DFT results

Ba2 Ca1 S3 (P-3m1); SevenNet-l3i5 (machine-learned potential); E_f -2.08 eV atom⁻¹
MgSc2HfO6 (R3); r2SCAN+D3(BJ)-ATM (remark: doubtful: it includes the strain energy of another functional's geometry); E_f -3.66 eV atom⁻¹